| crystal | space group | method | shear modulus [GPa] | Young's modulus [GPa] |
|---|---|---|---|---|
| B11C12N9 | P-6m2 | DFT-r2SCAN | 92 | 223 |